Computed values

Task: estimate the RPBE on rescaled r2SCAN geometries result for a free-standing wire, 1.18 nm across and running along [2-1-10], of niobium disilicide (P6₂22, hexagonal) (36 atoms/cell, cell formula Nb₁₂Si₂₄) (remark: this method missed its lab check on elements' work functions; partly reconstructed from the ideal cut).
Answer: WF 4.06 eV

Q: What does PBEsol on rescaled r2SCAN geometries give for an unsupported 2.28-nm-thick nanosheet with (112) faces, made of titanium trialuminide (I4/mmm, tetragonal) (D0₂₂ structure, 10 atomic layers) (remark: this method missed its lab check on elements' work functions)?
A: The WF is 4.19 eV.

Q: What does RPBE on rescaled r2SCAN geometries give for a free-standing wire, 0.46 nm across and running along [10-10], of IrAl₃ (P6₃/mmc, hexagonal) (8 atoms/cell, cell formula Al₆Ir₂) (remark: this method missed its lab check on elements' work functions; partly reconstructed from the ideal cut)?
A: The WF is 3.58 eV.

Q: What does r2SCAN+rVV10 give for the Ru(10-10) surface carrying 1.1 adsorbed nitrogen atoms per nm², with no termination before adsorption (periodic surface cell, 0.92 nm² in area) (remark: r2SCAN+rVV10's magnetism here may be an artefact; this method missed its lab check on level shifts)?
A: The surface work function is 5.00 eV and the work function shift with respect to the unmodified surface is 0.14 eV.

Task: estimate the r2SCAN result for a free-standing wire, 0.61 nm across and running along [100], of rhodium silicide (Pnma, orthorhombic) (12 atoms/cell, cell formula Rh₆Si₆) (remark: this method missed its lab check on elements' work functions; magnetic here, unlike the bulk, perhaps spuriously).
Answer: WF 4.65 eV

Q: What does r2SCAN give for a free-standing 0.43 nm diameter [0001] nanowire of Cu2Al3 (P-3m1) (5 atoms per repeat, as Al3Cu2) (remark: this method missed its lab check on elements' work functions)?
A: The WF is 4.06 eV.

Q: What does RPBE on rescaled r2SCAN geometries give for an unsupported 0.42-nm-thick nanosheet with (110) faces, made of purple plague (Fm-3m, cubic) (number of atomic layers N = 2) (remark: this method missed its lab check on elements' work functions)?
A: The WF is 4.32 eV.